| formula | system | method | remark | transition-state Al–N bond length for the bond being broken [Å] | magnitude of the imaginary vibrational wavenumber at the saddle point, slab kept rigid [cm⁻¹] | Bader charge on the adsorbate in the transition state (net) [e] | ZPVE correction to the forward barrier height [eV] |
|---|---|---|---|---|---|---|---|
| Al–N(CH3)2 bond scission in surface-bound Al(N(CH3)2)3, yielding Al(N(CH3)2)2* and N(CH3)2*, on Al/Ni-terminated NiAl(110) with a coadsorbed CO layer of 8.5 per nm² | 1.64 nm² surface supercell | rev-vdW-DF2 | the surface itself rearranges | 2.67 | 115 | 0.68 | 0.02 |